Formula & Space group & Functional & Result \\
\hline
B2 Ir5 Mo1 Sc2 & P4/mbm & r²SCAN & interband ε2 (3 eV) 22; interband ε2 (5 eV) 13 \\
Cs3Pr3NpS8 & R-3m & r2SCAN+rVV10 & electrons per atom (filled shells, Cs 5p) 6.0; band centre from the valence band top (filled shells, Cs 5p) -8.04 eV; electrons per atom (filled shells, Pr 5d) 1.7; electrons per atom (filled shells, Np 6d) 2.3; electrons per atom (filled shells, Np 5f) 3.9; band centre from the valence band top (filled shells, Np 5f) -0.55 eV \\
Cl4 In3 K1 & P2/c & r2SCAN+rVV10 & computed least direct gap 2.00 eV \\
Au4 Pd3 Zr1 & Immm & r²SCAN & formation energy -0.45 eV/atom \\
Sr2MnPt4Si3 & P-4m2 & r²SCAN & sizes of spin moments (with spin-orbit coupling, Mn) 3.88 μB \\
Ge1 I3 Tl1 & Pnma & r2SCAN+rVV10 & mean Bader basin volume (Tl) 32.0 Å³; mean Bader basin volume (Ge) 19.4 Å³; mean Bader basin volume (I) 42.7 Å³ \\
Pd1 Rh5 Zr6 & Immm & r²SCAN & wavelength (dip in reflectance) 480 nm; reflectance (dip in reflectance) 32 % \\
Ag3 Pd3 Te8 & R-3m & r2SCAN+rVV10 & mean interband ε2 from 800 to 2500 nm 32 \\
Ga3 Zn5 & I-4m2 & r²SCAN & states at the Fermi level per eV per atom of its element (Zn 3d) 0.010; states at the Fermi level per eV per atom of its element (Ga 4s) 0.098; states at the Fermi level per eV per atom of its element (Ga 4p) 0.32 \\
Hf1 P1 Se1 & P4/nmm & r2SCAN+rVV10 & colour CIELAB (L*) 63; colour CIELAB (a*) 5; colour CIELAB (b*) -4; colour CIELAB (C*) 6 \\
Cs2 K1 Lu1 Sb2 & Ibam & r2SCAN+rVV10 & field gradient Vzz (Sb) 5.92 ×10²¹ V/m²; field gradient's asymmetry (Sb) 0.29; quadrupole coupling size (Sb) 77.7 MHz; highest NQR line (Sb) 22.9 MHz \\
C15H23AlSi & P-1 & HSE06 & computed band gap 3.45 eV \\